rev-vdW-DF2//r2SCAN+rVV10 predicts that the reaction RuO4 → RuO3* + O* at a full inhibitor layer of aniline (bound by aniline → C6H6N* + ½ H2; 5.4 per nm²) on bare Cu(111) surface (1.48 nm² cell) (remark: not checked against measurements; the top may be a constrained point on the way into the layer) has a ΔE$_{TS}$ (vs. separated reactants) of 3.33 eV and a shift of the transition-state energy by the inhibitor, inhibited less uninhibited surface, each at its best site of 5.13 eV.